HfZrMnFe (space group F-43m) by r2SCAN meta-GGA => ratio of absorption cross-section to particle volume for a small sphere suspended in water at wavelengths of 400 to 700 nm 17 μm²/μm³, ratio of absorption cross-section to particle volume for a small sphere suspended in water at wavelengths of 700 to 1350 nm 8.0 μm²/μm³